Computed values

Formula; Symmetry; System; Method; Remark; ⁶⁷Zn principal hyperfine coupling constant (smallest in magnitude) [MHz]; Intermediate-magnitude principal value of the ⁶⁷Zn hyperfine tensor [MHz]; Zinc-67 hyperfine interaction along the principal axis of strongest coupling [MHz]
InGaZnO4; P2/m; Li on Zn's site next to interstitial F, Ga and Zn ordered in rows, charge -1, spin 1/2, about C1 symmetry, nucleus: Zn with 5 O at 1.97 to 2.12 Å, 2.12 Å from the atom with the most spin; hybrid DFT (HSE06); the isotropic part lacks core polarization; -17.8; -20.7; -21.8
ZnO; -; complex formed by an Ag-for-Zn substitution and a vacancy on the Zn sublattice, charge -2, spin 1/2, about Cs symmetry, nucleus: Zn with 4 O at 1.89 to 2.00 Å, 2.96 Å from the atom with the most spin, mean of 2 alike; hybrid DFT (HSE06); the isotropic part lacks core polarization; -2.70; -3.55; -4.29
3C-SiC; F-43m; Zn on Si's site, 3C polytype, charge +1, spin 3/2, about Td symmetry, nucleus: Zn with 4 C at 2.07 Å, part of the defect, 2.07 Å from the atom with the most spin; hybrid DFT (HSE06); the isotropic part lacks core polarization; -50.8; -50.8; -50.8